PBEsol run on tetragonal Ni6GeTe2 [I4mm] finished: E_f = -0.24 eV per atom
SCAN run on hafnium disulfide (HfS2), Se_S center in a sheet, 1 in 24 finished: ionization energy = 6.68 eV
SG4 run on monoclinic Pd5Au2Zn2 [C2/m], (010) surface, 4.0 Å film finished: work function φ = 4.96 eV
PET-MAD-S 1.6 (machine-learned potential) run on cubic Nb3Cu [Pm-3n] finished: average volume per atom = 16.6 A^3/atom